First-principles data

amorphous InGaZnO4 (cooled at 270 K/ps), In atom (bonded to 4 O and 1 H; to 5 O without the defect; 2.06 Å from the defect) at an O vacancy holding one H (charge +1; as H on metal; the missing O was bonded to 2 In and 2 Zn; nearest metals In at 1.9 Å, In at 2.4 Å, Zn at 2.8 Å, Zn at 2.8 Å and Zn at 3.0 Å) by HSE06 on r2SCAN geometries (remark: such values missed their lab check, which had only other elements; a learned potential made the glass) → quadrupole coupling C_Q of ¹¹⁵In 235 MHz